Computed values

| crystal | case | method | remark | IR band intensity per simulation cell (sum over both field directions parallel to the surface) [km/mol] |
|---|---|---|---|---|
| α-cristobalite SiO2(101) with 4.9 single silanols per nm² | band of the Si-O stretch of OH bonded to Si (mixed with the motion of the slab's own bonds; bend of OH bonded to Si; 7 modes per cell) at the reacting site after the step Sn-O-H* + HfCl4 → Sn-O-HfCl3* + HCl (earlier: SnCl4 binds at O-H and loses Cl as HCl, then H2O replaces the grafted group's Cl with OH, releasing HCl (three times)), 1.6 nm² cell | GGA-PBEsol | not checked against measurements; the product may have lower forms; rough, from few k-points | 450 |